Simulation summary

An O atom (bonded to 2 In and 2 Zn; 2.49 Å from the defect) at an O vacancy with one H 3.5 Å away (charge -1; as H on metal; the missing O was bonded to 3 In and 1 Zn; the metals nearest to the vacant site are In at 1.9 Å, In at 2.2 Å, In at 2.2 Å, In at 2.4 Å and Zn at 2.9 Å) in amorphous indium gallium zinc oxide with an atomic ratio of In:Ga:Zn = 4:2:3 was studied in DFT-r2SCAN (remark: such values missed their lab check; a learned potential made the glass; it may ionize in a larger cell; metals trap two of the electrons, and in HSE06 such forms are almost never as stable as charge +1; the sign means little, as η is near 1), where its oxygen-17 quadrupolar coupling C_Q equals 2.88 MHz and its ηQ equals 0.96. A pair made of Si at the Hf position and Si at the Hf position (SiHf–SiHf) in baddeleyite-type HfO2 (overall spin moment 0 μB when the defect charge is 0, 1 μB when it is -1) was studied in DFT-r2SCAN (remark: one charge is never the lowest (negative U); such energies were too low in their lab check), where its vertical photoionization energy for electron emission from charge state -1 equals 2.85 eV. An H atom (neighbours Zn at 1.61 Å (which has 3 O), Ga at 1.84 Å (3 O); nearest O at 2.48 and 2.54 Å) at an O vacancy holding one H (charge -1; as H on metal; the missing O was bonded to 1 In, 1 Ga and 1 Zn; nearest metals Ga at 1.5 Å, Zn at 1.9 Å, In at 2.0 Å, Zn at 3.4 Å and Zn at 3.7 Å) in amorphous indium gallium zinc oxide with an atomic ratio of In:Ga:Zn = 2:1:2 was studied in LAK on r2SCAN geometries (remark: such values missed their lab check, which had only other elements; a learned potential made the glass; it may ionize in a larger cell; metals trap two of the electrons, and in HSE06 such forms are almost never as stable as charge +1), where its NQCC C_Q for ²H equals 0.064 MHz and its ηQ equals 0.41. Within DFT-PBEsol, Zr diffusion along the Σ3 (112)[1-10] symmetric tilt grain boundary in fcc Cu (remark: the same calculation in r2SCAN missed its lab check) is found to have a Q ∥ [1-10] (incl. any defect formation) of 1.19 eV, a Q ∥ [11-1] (incl. any defect formation) of 1.82 eV, an activation energy in the easiest direction minus the bulk value of -0.48 eV and a minimum Qgb plus segregation energy, relative to lattice diffusion of -1.13 eV. Within PBEsol on r2SCAN geometries, the N primary knock-on atom (PKA) in hexagonal GaN (P63mc) (B4 (wurtzite) structure, knock-on atom with 4 bonds to Ga, 192-atom box at 0 K, knock-on direction [0.11 0.08 -0.19 -1], 10° from aiming at a first neighbour, Ga atom at forward distance 1.9 Å and lateral offset 0.3 Å, one simulation with 32.6 eV initial kinetic energy) (remark: not checked against measurements) is found to have a max. PE over trajectory frames (perfect lattice taken as zero) of 25.47 eV. Cleavage through a sheet of Ir on Ru sites in the (0001) plane of Ru (P63/mmc) (3.95 Ir per nm² or 1 per 4 primitive cells of the plane, neutral cell, cut between atomic planes 2.13 Å apart, with Ir on the relaxed surface after cleaving) was studied in DFT-r2SCAN, where its q_Bader(Ir) equals -0.46 e, its d_min(Ir-Ru) equals 2.6 Å and its z(Ir) − z(topmost host atom) equals 0.02 Å. The reaction Ca-O + HF → Ca-F + H-O of one molecule with one Ca-O bond in CaMgSi2O6 in non-crystalline form (at one 2.29 Å bond picked for a low transition state, with the attacked Ca bonded to 7 O, and the leaving O to 1 Si, 1 Mg and 1 Ca at angles of 93° and 143° to the bond) was studied in r2SCAN+rVV10 (remark: this method missed its lab check on reaction energies; a learned potential made the glass; other bonds change too; the search is unsure in glasses with a metal; the molecule falls apart with no barrier; includes a lasting rearrangement of the glass), where its product-state energy with the free molecule plus empty glass as the zero of energy (negative = more stable) equals -1.71 eV. The reaction Ge-S + HBr → Ge-Br + H-S of one molecule with one Ge-S bond in GeS2 in non-crystalline form (representative scissile bond of 2.22 Å, attacked Ge center 4-fold coordinated by S, departing S 2-fold by Ge with a bond angle of 106°) was studied in r2SCAN+rVV10 (remark: this method missed its lab check on reaction energies; a learned potential made the glass), where its product-state energy with the free molecule plus empty glass as the zero of energy (negative = more stable) equals 0.08 eV. Within DFT-HSE06, Co in an interstitial position (Co_{i}) in alpha-Al2O3 (R-3c) (charge +2, spin 3/2, about Ci symmetry, nucleus: Al with 6 O at 1.83 to 2.03 Å, 3.7 Å from the atom with the most spin, mean of 2 alike) (remark: the isotropic part lacks core polarization) is found to have a principal ²⁷Al hyperfine coupling of smallest magnitude of 0.54 MHz, an intermediate-magnitude principal value of the ²⁷Al hyperfine tensor of 0.64 MHz and a largest-magnitude principal component of A(²⁷Al) of 2.02 MHz. An O atom (bonded to 1 In and 2 Ga; 2.42 Å from the defect) at interstitial H (charge +1; as a hydroxyl; nearest metals Ga at 2.4 Å, Ga at 2.5 Å, Ga at 2.6 Å, In at 2.8 Å and Zn at 2.8 Å) in amorphous In-Ga-Zn oxide (In:Ga:Zn = 2:3:1) was studied in LAK on r2SCAN geometries (remark: such values missed their lab check; a learned potential made the glass), where its oxygen-17 quadrupolar coupling C_Q equals 4.56 MHz. Within DFT-r2SCAN, an O atom (bonded to 1 In and 3 Zn; 3.35 Å from the defect) at interstitial H (charge -1; as H on metal; nearest metals Zn at 1.7 Å, Zn at 1.8 Å, Zn at 1.9 Å, Zn at 2.4 Å and Ga at 3.1 Å) in amorphous indium gallium zinc oxide with an atomic ratio of In:Ga:Zn = 1:3:6 (remark: not checked against measurements; a learned potential made the glass; usually not the lowest form at this charge; includes a lasting rearrangement of the glass; without the cell's charged background, about 0.2 eV higher per unit of positive charge; with the core hole its sign may differ) is found to have a ΔEB(O 1s, initial state) with respect to the pristine-film O average of -0.16 eV and an initial-state O 1s core-level binding energy shift relative to the same atom in the defect-free structure of 0.13 eV. Within HSE06 on r2SCAN geometries, Ru on Si's site at the 90° Shockley partial in Si (Fd-3m) (Burgers vector 1/6⟨112⟩, line along ⟨110⟩, glide plane (111), core structure: glide set, with the single-period reconstruction, one defect per 15.4 Å of line) (remark: the same calculation in r2SCAN missed its lab check) is found to have a binding energy to the dislocation (positive = attractive) at a Fermi level 0.1 eV above the VBM of 0.77 eV and a binding energy to the dislocation (positive = attractive) at a Fermi level 0.98 eV above the VBM of 1.23 eV. Within r2SCAN on HSE06 geometries, a pair made of N at the O position and Si at the Hf position (NO–SiHf) in ZrHfO4 (Pc) (polar orthorhombic phase, Hf and Zr in alternate (001) planes, charge +2, spin 1/2, on the O site with 2 Hf and 2 Zr at a mean 2.19 Å, about C1 symmetry, nucleus: N with 1 O at 1.36 Å, 1 Si at 1.81 Å and 1 Zr at 2.39 Å, part of the defect and with the most spin) (remark: the sign means little, as η is near 1) is found to have a ¹⁴N quadrupole coupling constant e²qQ/h of 4.98 MHz. rhombohedral Ga2O3 (R-3c) (corundum prototype, [2-1-10] tensile test, uniaxial stress state) was studied in HSE06 on r2SCAN geometries (remark: past the first instability in r2SCAN; on a coarse k-mesh that may miss the band edges), where its Eg at the highest stress reached with r2SCAN equals 3.44 eV. The band of the O-H stretch of weakly hydrogen-bonded OH bonded to Si (the higher in wavenumber of 2 such; 2 modes per cell) at the reacting site before the step O-H* + HfCp2Me2 → O-Hf(C5H5)2Me* + CH4 on α-cristobalite SiO2(101) slab bearing 4.9 single silanols (≡Si-OH) per square nanometer of surface (lateral cell size 1.6 nm²) was studied in DFT-PBEsol (remark: such values missed their lab check in r2SCAN+rVV10), where its intensity-weighted mean harmonic frequency equals 3587 cm⁻¹. An O atom (bonded to 1 In and 3 Zn at 1.91 to 2.18 Å) in amorphous indium-zinc oxide (1:5 In:Zn) (undefected host, quenched structure no. 4) was studied in LAK on r2SCAN geometries (remark: such values missed their lab check; a learned potential made the glass), where its oxygen-17 quadrupolar coupling C_Q equals 1.89 MHz. Within rev-vdW-DF2, inward diffusion of N at the stepped Rh(211) surface (the most weakly bound atom of an adsorbed layer of 5.6 N atoms/nm² (4 per cell), with the others left on the surface, from its most stable site on the surface to that up to 2.15 Å deep) (remark: not checked against measurements; metastable, as a structure with two adatoms bonded lies lower) is found to have an energy barrier for the entire pathway, neglecting zero-point vibrational energy of 1.04 eV, a zero-point energy correction to the barrier of 0.02 eV and an attempt frequency at 300 °C of 3.5e+12 s⁻¹. an N dangling bond (backed by three Ga) with added F near the interface of Al2SiO5 on GaN(0001) (1.2 Å into the GaN from interface 2, the N face, (000-1), of GaN against Al2SiO5) was studied in DFT-r2SCAN (remark: one site in one model; the site was built around H, so may be tight; a lower structure may be missing; the passivant doesn't stay bonded at the defect; the defect moves or rebonds away from this site; its depth differs with its charge; not checked against measurements), where its energy gained by binding F, relative to interstitial F 5.1 Å into GaN, for EF at the GaN valence-band edge equals 3.48 eV, its F binding energy, interstitial reference 5.1 Å into the GaN (positive = bound), EF at the GaN midgap equals 3.14 eV and its binding energy (positive if bound) relative to interstitial F 5.1 Å into the GaN, Fermi level at the CBM of GaN equals 2.97 eV. DB_Si (Si2O back-bond configuration) with added Br near the HfO2/Si(001) interface (0.5 Å into the silicon from its upper (001) interface with HfO2 (interface 1)) was studied in HISS (remark: one site in one model; the site was built around H, so may be tight; a lower structure may be missing; the passivant also bonds to other atoms; not checked against measurements), where its binding energy Eb referenced to an isolated Br atom, positive for a bound state, with the defect charge unchanged at 0 equals 2.99 eV, its binding energy relative to an isolated Br atom with the Fermi level at the Si valence band maximum (positive = bound) equals 2.57 eV, its Eb vs. free Br atom (EF at Si midgap, positive if bound) equals 2.99 eV and its Eb vs. free Br atom (EF = EC of Si, positive if bound) equals 2.94 eV. dissociation of adsorbed SiCl4 into SiCl3* and Cl* on Si-terminated Mo3Si(110) bearing 3.0 CO per nm² (simulation cell of 1.35 nm² in the surface plane) was studied in harmonic transition-state theory on rev-vdW-DF2 (remark: this method missed its lab check on clean surfaces' barriers; any barrier to entering the layer is left out; DFT didn't follow the whole path; may be too fast, as any rise to the separated fragments isn't counted), where its decadic logarithm of the reactive sticking coefficient at 300 °C in the absence of blocking by the layer equals -2.8. Within HISS, a pair made of S at the O position and a missing O atom (SO–VO) in zincite (ZnO) (overall spin moment 1 μB when the defect charge is +1, 0 μB when it is 0) (remark: one charge is never the lowest (negative U); such values missed their lab check) is found to have a vertical luminescence energy for conduction-band electron capture, initial defect charge +1 of 0.21 eV, a vertical photoionization energy for electron emission from charge state 0 of 2.61 eV, a vertical emission energy for radiative capture of a hole by the defect in charge state 0 of 0.85 eV and a vertical photoionisation energy for hole release from charge state +1 of 3.25 eV. hexagonal WC (P-6m2) (structure type WC, shear plane (10-10), shear direction [0001], other σij = 0) was studied in DFT-r2SCAN, where its Cauchy shear stress at 15.1% shear strain equals 34.3 GPa and its Cauchy shear stress at 17.5% shear strain equals 33.1 GPa. The etch step *GaCl2 + Cl2(g) → *GaCl2-Cl + Cl (on 1 As), where Cl is shared with Ga (Cl2 splitting its Cl-Cl bond; once the site has reacted with 2 Cl2) on bare GaAs(110) (1.35 nm² cell) was studied in transition-state theory on rev-vdW-DF2//r2SCAN+rVV10 (remark: not checked against measurements; a barrierless path may exist; a higher saddle may lie on the way; a lower path may exist; the molecule first splits at other atoms; the saddle covers only a later part of the step), where its log10 of the barrier-crossing rate constant in s⁻¹ from the path's initial state at 25 °C equals 8.8, its log10 of the barrier-crossing rate constant in s⁻¹ from the path's initial state at 250 °C equals 10.5 and its log10 of the barrier-crossing rate constant in s⁻¹ from the path's initial state at 600 °C equals 11.3. interstitial H in amorphous In-Ta oxide (In:Ta = 5:1) (charge -1, with H bonded to In at 1.96 Å, In at 2.01 Å, and 2.56 Å from the nearest O) was studied in DFT-r2SCAN (remark: a learned potential made the glass; this method's wavenumbers just missed their lab check), where its top harmonic frequency among the H vibrations equals 1272 cm⁻¹ and its QB(H) equals -0.47 e. polar orthorhombic ZrO2 (No. 29) with 3.12% of the anions replaced by N and 1.56% of the O sites vacant to balance charge (Zr32O61N2 cell, energetically most favorable orientation of this phase when held to the polar phase's (001) plane at +2% equibiaxial strain) was studied in HSE06 on r2SCAN+rVV10 geometries (remark: not checked against measurements), where its energy relative to the polar o-phase (Pca2_1) film equals -16.0 meV per formula unit. B at the Be position (BBe) in α-BeO (overall spin moment 0 μB when the defect charge is -1, 1 μB when it is -2) was studied in HISS (remark: it has rearranged away from the named sites; one charge is never the lowest (negative U); one vibration describes it poorly; from an extrapolated curve; such values missed their lab check), where its Huang–Rhys factor in charge state -2, starting from the geometry of charge state -1 equals 75. adsorbed HCl splitting into Cl* and H* on the Al/Rh-terminated RhAl (110) facet precovered with 8.9 O per nm² (simulation cell of 1.01 nm² in the surface plane) was studied in harmonic transition-state theory on r2SCAN+rVV10//rev-vdW-DF2 (remark: the same calculation in rev-vdW-DF2 missed its lab check on clean surfaces' barriers; the surface itself rearranges; an adsorbed state may be short-lived; only a state on top of the layer, and a chemisorbed one may have been missed; the saddle has no imaginary mode on a rigid slab; may include a further rebuilding of the surface), where its log₁₀ of the forward rate constant kf (s⁻¹) at 200 °C equals 13.0, its log₁₀ of the forward rate constant kf (s⁻¹) at 300 °C equals 12.9 and its log₁₀ of the forward rate constant kf (s⁻¹) at 400 °C equals 12.8. Within DFT-HSE06, polar orthorhombic (Pca21) ZrO2 with Ba on 3.12% of the cation sites and W on 3.12% of the cation sites (stress-free, one quasi-random Zr30BaWO64 cell) is found to have a mean static relative permittivity at constant strain of 28.7, a long-axis (a) static dielectric constant, strain-clamped of 22.1, an εb at fixed strain (static) of 32.5 and a static dielectric constant parallel to the polarization axis c at constant strain of 31.5. An N atom (in C4H13N2Si; bonded to 2 C and Si; one of 2 alike) of the adsorbed product of the step Si-H* + SiH(NMe2)3 → Si-SiH(NMe2)2* + HNMe2 on H/Si0.5Ge0.5(100)-(2×1) with two H per dimer, one on each atom (surface concentration Γ = 0.82 nm⁻²) was studied in PBEsol ΔSCF on r2SCAN+rVV10 geometries (remark: its lab check passed, but had no case like this; one random arrangement of the alloy; the product may have lower forms), where its N 1s BE (vs. E_vac of the adsorbate-free surface, one-point calibration to experiment) equals 402.99 eV. Within HSE06 on r2SCAN geometries, a Zn atom (bonded to 4 O; 3.98 Å from the defect) at an O vacancy (charge +2; the missing O was bonded to 2 In and 2 Zn; nearest metals In at 2.4 Å, Zn at 2.5 Å, Zn at 2.7 Å, In at 2.8 Å and Zn at 2.9 Å) in amorphous indium-zinc oxide (1:2 In:Zn) (remark: such values missed their lab check; a learned potential made the glass; includes a lasting rearrangement of the glass) is found to have a ⁶⁷Zn quadrupole coupling C_Q (eQV_zz/h) of 22.6 MHz. a shorted capacitor of wurtzite ZnO (0001) between Co(0001) electrodes (8 cation planes thick, hcp Co strained to fit the film, abrupt single-domain model) was studied in r2SCAN+rVV10 (remark: not checked against measurements), where its electrode ε2 (lower principal value, matched to film, tensile +) equals -1.1 % and its major principal strain imposed on the electrode to fit the film (positive in tension) equals -1.1 %. The etch step (*N)2Si(OH)2 + H2O(g) → (*N)Si(OH)3 + *NH (H2O breaking the Si-N back bond; once the site has reacted with 1 H2O) on amorphous Si3N4 substrate covered with NH2 at 4.3 per nm² and NH at 4.3 per nm² (1.16 nm² slab cell, reaction at the Si with starting bonds of 1.65 and 1.66 Å to O and 1.74 and 1.74 Å to N, of which the 1.74 Å one is cleaved) was studied in HSE06-D3(BJ)//r2SCAN+rVV10 (remark: one patch of a glass that a learned potential made; one site of one small amorphous model; the surface is metastable, as it has a lower form), where its calculated band gap of the thin slab before the reaction step, including surface states equals 4.32 eV, its highest occupied level of the slab relative to the vacuum level before reaction equals -5.19 eV and its slab LUMO energy vs. vacuum before the reaction step equals -0.87 eV.